Calculated properties

According to r2SCAN meta-GGA, RbEuO₂ (No. 166) has a √⟨u²⟩ per Cartesian component for Rb at 0 K of 0.048 Å, a √⟨u²⟩ per Cartesian component for Eu at 0 K of 0.032 Å and a √⟨u²⟩ per Cartesian component for O at 0 K of 0.061 Å. According to r2SCAN+rVV10, AgGaGeSe4 (I-4) (at 600 K) has an ω at 50% κ_ph accumulation (100 nm grains) of 32 cm^-1 and an ω at 90% κ_ph accumulation (100 nm grains) of 75 cm^-1. At the r2SCAN meta-GGA level, scheelite-type lithium scandium tetrafluoride shows a frequency of the strongest IR mode of 385 cm^-1, an I_IR of the strongest band of 648 km/mol, an IR intensity summed over all modes of 2300 km/mol and a maximum polar LO phonon wavenumber of 649 cm^-1. At the HSE06 + SOC level, Ag₂HgSnSeS₃ (No. 8) shows an intrinsic carrier density at 600 K of 6.5e+15 per cm³ and an intrinsic carrier density at 900 K of 2.1e+17 per cm³. At the r2SCAN + SOC level, negative charge carriers (e⁻) in elpasolite Cs₂NaScF₆ (No. 225) (remark: The electrons are so heavy that they may hop rather than move in bands, which the calculation assumes) shows a maximum power factor divided by relaxation time at 300 K of 8.3 ×10¹⁰ W/(m K² s), a maximum power factor divided by relaxation time at 600 K of 5.5 ×10¹⁰ W/(m K² s) and a maximum power factor divided by relaxation time at 900 K of 3.9 ×10¹⁰ W/(m K² s). According to HSE06 + SOC, hole-type charge carriers in ordered BeSe₀.₅S₀.₅ (No. 115) has a maximum PF/τ at 300 K with a Seebeck coefficient of at least 100 μV/K in magnitude of 8.3 ×10¹⁰ W/(m K² s) and a maximum PF/τ at 600 K with a Seebeck coefficient of at least 100 μV/K in magnitude of 32 ×10¹⁰ W/(m K² s). According to r2SCAN meta-GGA, La₇GdO₁₂ (No. 24) (T = 300 K) has a cubic anharmonic force as a percentage of the harmonic force at classical thermal displacements of 15, a four-phonon share of heat-carrying phonon scattering in per cent of 3 and an off-diagonal contribution to lattice thermal conductivity in percent of 11. At the r2SCAN+U+rVV10 level, MnCr2O8 (P-3) shows a phonon cutoff frequency of 1098 cm^-1, a highest zone-centre LO frequency of 1093 cm^-1, a centroid of the phonon DOS of 437 cm^-1, a Debye temperature from the mean lattice vibrational frequency of 839 K, a maximum phonon gap of 231 cm^-1 and an E_ZPE of 81.3 meV/atom. At the r2SCAN meta-GGA level, Ba(O₂)₃ (No. 15) (remark: without LO-TO splitting) shows a highest Γ-point phonon frequency of 1389 cm^-1. According to r2SCAN meta-GGA, tin sesquiselenide (No. 164) has a phonon energy at which the cumulative resistivity at 77 K reaches 50% of its total of 7.9 meV. According to r2SCAN meta-GGA, WPt (Pmma) has a ħω_max of 25 meV. According to r2SCAN meta-GGA, BaMg₂V₂O₈ (No. 142) (T = 600 K) has a lattice component of thermal conductivity (κ_l) of 2.0 W/m·K, a lattice thermal conductivity without isotope scattering of 2.0 W/m·K, a κ_L at 100 nm grain size of 1.8 W/m·K, a thermal diffusivity α (lattice only) of 0.65 mm²/s, a C_V of 3.01 MJ/(m³ K) and a heat-capacity-weighted anharmonic linewidth (% of frequency) of 4.0. At the r2SCAN+rVV10 level, Te2Se (R3m) shows a centroid of the Te-projected phonon DOS of 95 cm^-1 and a centroid of the Se-projected phonon DOS of 102 cm^-1. According to r2SCAN+U, NaFe₂(HPO₄)(PO₄) (No. 2) has a specific isochoric heat capacity c_v at T = 298 K of 0.697 J/(g K). According to r2SCAN meta-GGA, RbZn₂(BO₃)Br₂ (No. 155) (remark: signs depend on the cell's orientation) has a piezoelectric coefficient d11 of 2.5 pC/N and a piezoelectric coefficient d14 of -3.7 pC/N. According to r2SCAN meta-GGA, MgSnTeO₆ (No. 150) (T = 600 K) has a κ_lat (a axis) of 4.2 W/m·K, a lattice thermal conductivity along the b axis of 4.2 W/m·K and a lattice thermal conductivity along [001] of 3.8 W/m·K. At the HSE06 + SOC level, electrons in HgTe (P3221) shows a S at carrier concentration 1e+18 cm⁻³ and T = 900 K of -556 μV/K, a S at carrier concentration 1e+19 cm⁻³ and T = 900 K of -407 μV/K, a S at carrier concentration 1e+20 cm⁻³ and T = 900 K of -228 μV/K and a S at carrier concentration 1e+21 cm⁻³ and T = 900 K of -94 μV/K. According to r2SCAN meta-GGA, antifluorite magnesium silicide has a √⟨u²⟩ per Cartesian component for Mg at 298 K of 0.097 Å and a √⟨u²⟩ per Cartesian component for Si at 298 K of 0.082 Å. According to r2SCAN meta-GGA, SrAu₂P₄ (No. 70) (T = 300 K) has a median heat-carrier MFP of 7.5 nm, a median group velocity of heat-carrying phonons of 1.7 km s⁻¹ and a τ_median of heat-conducting phonons of 4.5 ps. At the r2SCAN meta-GGA level, CuZn2GaS4 (I-42m) (at 300 K) shows a κ_lat (a axis) of 16 W/m·K, a lattice thermal conductivity along the b axis of 16 W/m·K and a lattice thermal conductivity along [001] of 17 W/m·K. At the r2SCAN meta-GGA level, Nb₃Sb₂Te₅ (No. 217) (T = 300 K) shows a median heat-carrier MFP of 120 nm, a median group velocity of heat-carrying phonons of 2.7 km s⁻¹ and a τ_median of heat-conducting phonons of 34 ps. At the r2SCAN meta-GGA level, KAl₃(SO₄)₂(OH)₆ (No. 166) shows a 298 K rms displacement ⟨u_c²⟩^(1/2) of potassium atoms of 0.090 Å, a 298 K rms displacement ⟨u_⊥c²⟩^(1/2) of potassium atoms of 0.111 Å, a 298 K rms displacement ⟨u_c²⟩^(1/2) of aluminum atoms of 0.081 Å, a 298 K rms displacement ⟨u_⊥c²⟩^(1/2) of aluminum atoms of 0.064 Å, a 298 K rms displacement ⟨u_c²⟩^(1/2) of hydrogen atoms of 0.169 Å and a 298 K rms displacement ⟨u_⊥c²⟩^(1/2) of hydrogen atoms of 0.133 Å. According to r2SCAN meta-GGA, Y₃Ag₃TeS₈ (No. 166) has a specific isochoric heat capacity c_v at T = 298 K of 0.362 J/(g K). According to r2SCAN + SOC, hole-type charge carriers in Ba₃In₂O₅Te (No. 123) (remark: The undoped crystal's own electrons and holes change the coefficient by 10 μV/K or more up to 10¹⁹ per cm³ at 300 K, up to 10²⁰ at 600 K and up to 10²⁰ at 900 K, and the second set's often at heavier doping and lower temperature too. Those values, of which some even have their sign reversed, hang on the gap, and on giving electrons and holes the same relaxation time. r2SCAN usually makes a gap too narrow. HSE06 gives these bands a gap of 0.42 eV) has a maximum power factor divided by relaxation time at 300 K of 11 ×10¹⁰ W/(m K² s), a maximum power factor divided by relaxation time at 600 K of 24 ×10¹⁰ W/(m K² s) and a maximum power factor divided by relaxation time at 900 K of 35 ×10¹⁰ W/(m K² s).